First-principles data

[r²SCAN-L] Sn3SiO8 (space group P3): volume = 21.4 A^3/atom
[HSE06] PtPd5(100) surface (space group C2/m), 6.7 Å thick film: calculated band-gap energy = 0.00 eV
[HSE06] Sr3Ga2Al2 (space group C2/m): electronic DOS in a window of about ±0.4 eV centered on the Fermi energy = 0.432 states/eV per atom
[r²SCAN+SOC] Li3Ba2NbN4(001) surface (space group C2/c), 19.1 Å thick film: VBM depth below vacuum = 3.10 eV
[LAK] RuRhAl2 (space group Fm-3m), neutral Al-on-Rh antisite, 32-atom cell (remark: doubtful): electronic DOS in a window of about ±0.4 eV centered on the Fermi energy = 0.224 states/eV per atom
[rVV10] Nb2Mo2O11 (space group R-3m), point defect Ta_Mo, 1 out of 4: substitutional energy = -0.05 eV
[WC] scandium(III) telluride (Sc2Te3) (space group Immm), point defect V_Sc[0], 45-site supercell, μ_Te at the Te-rich limit (remark: doubtful: it includes the strain energy of another functional's geometry): formation energy = 1.43 eV
[r²SCAN+SOC] Ca2Ir3RhP4 (space group C222), point defect Te_P (site 1 of 3), 1 out of 12 (remark: doubtful: it includes the strain energy of another functional's geometry): substitutional energy = 2.75 eV
[WC] Au6GeBi2 (space group P-3): electronic DOS in a window of about ±0.4 eV centered on the Fermi energy = 0.308 states/eV per atom
[r²SCAN] Pb3Sn2SeTe4 (space group Imm2): volume = 33.1 A^3/atom
[r²SCAN] TiMnSb(100) surface (space group Pnma), 13.4 Å thick film (remark: doubtful): γ_surf = 1.25 J/m²
[r²SCAN] PdGaF6 (space group P-1), neutral F vacancy (site 3 of 3), 32-atom cell: largest atomic shift in the host crystal = 0.734 Å
[MACE-MPA-0 (machine-learned potential)] BaVNiAs2 (space group I-4m2): lowest optical-branch frequency at the BZ center (negative for an imaginary mode) = 83.03 1/cm
[r²SCAN] Ru3CuAl4 (space group P4/mmm): electronic DOS in a window of about ±0.4 eV centered on the Fermi energy = 0.379 states/eV per atom
[r²SCAN+rVV10] stannite Cu2CdSiTe4 (space group I-42m), point defect Ru_Cd, 1 out of 4 (remark: doubtful: it includes the strain energy of another functional's geometry): substitutional energy = 2.41 eV
[PBEsol] LiFePb2O6, (010) film, about 8 Å thick (on the ordered crystal's own axes), with Hf for the outermost Pb: work function Φ = 5.01 eV
[PBEsol] GeSi7 (space group P-4m2), point defect Ge_Si[0] (site 1 of 4), 64-site supercell, μ_Ge at the Ge-rich limit: formation energy = 0.04 eV
[vdW-DF-C09] Hf2TiGeO8 (space group P2), point defect Ge_Hf[0] (site 2 of 2), 36 atoms per supercell, pure elements as reference (remark: doubtful: it includes the strain energy of another functional's geometry): formation energy = 6.37 eV
[PBEsol+DMFT] copper pyrovanadate (Cu2V2O7) (space group Fdd2), (010)-oriented surface, 15.2 Å thick film (remark: not the ground state): largest local d moment surviving at long times in the paramagnet = 0.919 μ_B, largest equal-time local magnetic moment of any d shell = 0.981 μ_B
[TASK] Hf2SSe3 (space group P2_1/m), isolated sheet, 1L nanosheet (remark: doubtful): effective mass of electrons = 0.41 m_e
[vdW-DF-C09] stannite Cu2HgSnTe4, point defect Si_Cu, 1 out of 8 (remark: doubtful: it includes the strain energy of another functional's geometry): substitutional energy = 1.49 eV
[MACE-MPA-0 (machine-learned potential)] Ir8Rh2Co (space group C2/m): Voigt–Reuss–Hill shear modulus = 201.3 GPa, E_VRH = 513.0 GPa, Hill-averaged Poisson ratio = 0.274, isotropic aggregate VP = 5.788 km/s, polycrystalline shear wave velocity = 3.228 km/s, elastic Debye temperature θD = 443.1 K
[r²SCAN] SrAg2AlSe4(001) surface (space group I222), 11.7 Å thick film: ⟨dNN⟩ = 2.548 Å, distance between the top and bottom atomic planes of the slab = 10.53 Å, minimum distance between any two atoms = 2.386 Å
[r²SCAN] Na2PtS2(010) surface (space group Immm), 9.9 Å thick film: VBM depth below vacuum = 4.87 eV
[N12] SrAu2Al2(100) surface (space group P4/nmm), 8.9 Å thick film: electronic DOS in a window of about ±0.2 eV centered on the Fermi energy = 0.493 states/eV per atom
[PBEsol] Ca6Cu2PdAu3 (space group Cmmm): electronic DOS in a window of about ±0.4 eV centered on the Fermi energy = 0.569 states/eV per atom, Voigt–Reuss–Hill shear modulus = 23.78 GPa, E_VRH = 62.03 GPa, highest Γ-point phonon frequency of the simulation cell = 214.8 1/cm, mixing energy relative to Ca2PdAu and Ca2CuAu in the P4/mmm structure = -2.432 meV per atom, Hill-averaged Poisson ratio = 0.304
[optB88-vdW] YPtGa4 (space group Cmcm) (remark: doubtful: it includes the strain energy of another functional's geometry): formation energy per atom = -0.62 eV/atom
[BEEF-vdW] Sc3HfZn4 (space group P4/mmm), neutral Sc vacancy (site 1 of 2), 32-atom cell, from the pure elements (remark: doubtful: it includes the strain energy of another functional's geometry): formation energy = 1.83 eV
[r²SCAN] NaCuZr2F11 (space group P-1), neutral F vacancy (site 5 of 6), 30-atom cell, from the pure elements: formation energy = 4.80 eV
[r²SCAN] Fe3Co5 (space group P3m1), Au substituting for Co (site 1 of 5), 20% Au (remark: doubtful): total spin magnetic moment of the cell = 15.72 μ_B
[r²SCAN] FeIr2Ni (space group I-4m2), (100) surface, 5.5 Å film: electronic DOS in a window of about ±0.2 eV centered on the Fermi energy = 1.245 states/eV per atom, spin polarization near EF = -14.11 %, largest local magnetic moment (spin contribution) = 3.307 μ_B
[r²SCAN] ScAl2B3N6 (space group Cm), neutral B vacancy (site 2 of 3), 36-atom cell: average displacement of first-nearest-neighbor atoms away from the defect site = 0.328 Å, largest atomic shift in the host crystal = 0.889 Å